{"compound": "MoNbW6Ta2", "space_group": "Amm2", "method": "r²SCAN+rVV10", "calculated E_g [eV]": 0.00}
{"compound": "MgCuLuAs2", "space_group": "P3m1", "method": "HSEsol", "calculated E_g [eV]": 0.83}
{"compound": "CoRb3H6", "space_group": "Fm-3m", "method": "HSE06 hybrid DFT", "calculated E_g [eV]": 4.46}
{"compound": "zirconium triselenide", "space_group": "Cmcm", "system": "under biaxial strain of -1% in the (010) plane", "method": "optB88-vdW", "calculated E_g [eV]": 0.25, "experiment": "unstrained ZrSe3 (ZrSe3 type, P21/m): optical gap = 1.25 eV"}
{"compound": "Al2Ag3Ta", "space_group": "P6_3/mmc", "system": "fixed TaCu3Al2 cell", "method": "HSE06 hybrid DFT", "calculated E_g [eV]": 0.00}
{"compound": "Sb4TeSe3Cl4", "space_group": "P3m1", "system": "under biaxial strain of -1.6% in the (0001) plane", "method": "DD-RSH-CAM", "calculated E_g [eV]": 1.86}
{"compound": "RhLa2", "space_group": "R-3m", "method": "N12", "calculated E_g [eV]": 0.00}
{"compound": "InAlCu4S6", "space_group": "Cm", "system": "-2% [001] uniaxial strain", "method": "HISS", "calculated E_g [eV]": 0.00}
{"compound": "Sn3Pd2Ni6Sb", "space_group": "Pmm2", "system": "+0.5% [001] uniaxial strain", "method": "HSE06 hybrid DFT", "calculated E_g [eV]": 0.00}
{"compound": "AgPdNb", "space_group": "I4mm", "system": "fixed ZrPdAg cell", "method": "r2SCAN meta-GGA", "calculated E_g [eV]": 0.00}
{"compound": "YbZn2P2", "space_group": "P-3m1", "method": "HSE06 hybrid DFT", "remark": "doubtful", "calculated E_g [eV]": 0.99}
{"compound": "CrCa2SbO6", "space_group": "C2/m", "system": "parallel spins", "method": "TM", "calculated E_g [eV]": 1.25}
{"compound": "lanthanum aluminum oxide", "space_group": "Imma", "system": "fixed LaVO3 cell", "method": "HSE06 hybrid DFT", "calculated E_g [eV]": 5.31, "experiment": "unstrained LaAlO3 (perovskite): band gap = 5.6 eV (d-state bandgap)"}
{"compound": "Ti2Ca2As2OCl2", "space_group": "I4/mmm", "system": "ε_biax = +1.5% in the (001) plane, all other strains zero", "method": "HSE06 hybrid DFT", "calculated E_g [eV]": 0.00}
{"compound": "Ta2Hf3Se9Te", "space_group": "P3m1", "method": "r²SCAN+rVV10", "calculated E_g [eV]": 0.00}
{"compound": "CuGdGe", "space_group": "P6_3/mmc", "method": "r2SCAN meta-GGA", "calculated E_g [eV]": 0.00}